As measured, PZr (Fm-3m) has a density of 5.43 g/cm³ (α, X-ray). r²SCAN predicts that cubic PZr has a calculated density of 5.48 g/cm^3, a formation energy ΔEcp relative to the most competing phases of 44 meV atom⁻¹, an E_coh per atom of 6.05 eV/atom and a DOS at EF of 0.45 per eV per atom.
r2SCAN+U+rVV10 gives BCuF₅ in C2/m (remark: without LO-TO splitting) a maximum zone-center phonon frequency (no LO-TO splitting) of 1261 cm^-1.
r2SCAN+U gives Fe5Ti2WO12 in P1 a formation enthalpy of -2.15 eV/atom.
r²SCAN predicts that S₂SiZn₂ in Pmn2₁ has a net magnetic moment μ of 0.00 Bohr magnetons per atom.
r²SCAN predicts that Li2AgTaTe4 in P-42m has an atomic volume of 31.8 Å^3/atom.
Boltzmann equation in the hybrid HSE06 gives β-B₂HfO₅ (temperature: 300) an orientationally averaged κph at T = 300 K from the BTE with HSE06 force constants of 12.90 W m⁻¹ K⁻¹, a HSE06 lattice thermal conductivity along the least conductive direction at 300 K of 11.5 W m⁻¹ K⁻¹, a highest-to-lowest directional ratio of lattice thermal conductivity κl at 300 K obtained by solving the BTE with HSE06 of 1.34, a phonon ⟨Γ/ω⟩ at 300 K (HSE06, BTE) of 0.86 % and an off-diagonal fraction κOD/κL at 300 K from phonon Boltzmann transport at the HSE06 level of 3.62 %.
r2SCAN+DMFT at 600 K with a fixed double counting, paramagnetic, with an assumed rate for phonons predicts that Fe₃GeMg₂N₈Si₂ in P1 has an electrical resistivity at 600 K from dynamical mean-field theory of 5261 micro-ohm cm.
HSE06 predicts that RbAgSiTe3 in P213 has a calculated energy band gap of 2.05 eV.
r2SCAN, from the Fermi surface predicts that Ba₂NaO₁₂SrTa₂Ti₂ in R-3m has a mean intraband plasma frequency of 1.74 eV.
Boltzmann equation in PET-MAD, on a structure that the potential relaxed and DFT didn't gives Cd2Ga4SnGeP8 in P-42m (temperature: 300) a coherence fraction κC/κL at 300 K (MLIP, BTE) of 0.60 %, a 4ph share of the total scattering rate of heat-carrying phonons at 300 K (phonon BTE with an ML potential) of 17.3 %, a thermal-conductivity-weighted median phonon mean free path at 300 K from the BTE with a machine-learning interatomic potential of 246.5 nm, an a-axis lattice thermal conductivity at 300 K (BTE, machine-learned potential) of 21.62 W m⁻¹ K⁻¹, a lattice thermal conductivity κb at 300 K from BTE calculations with an ML potential of 21.62 W m⁻¹ K⁻¹ and a lattice contribution to the c-axis thermal conductivity at 300 K from Boltzmann transport theory with a machine learning potential (MLP) of 18.20 W m⁻¹ K⁻¹.
r²SCAN gives BaGe₂Mn₂ (001) in I4/mmm a surface energy of 0.83 J/m².
G0W0@r2SCAN predicts that Ag₂BiCd in Pmm2 has a G0W0 electron lifetime at 2 eV of 14.3 fs, a G0W0 electron inelastic mean free path at 2 eV of 14.2 nm, a G0W0 electron inelastic mean free path at 5 eV of 2.8 nm, a τh at 2 eV (G₀W₀) of 10.2 fs and a hole IMFP at 2 eV (G0W0) of 8.5 nm.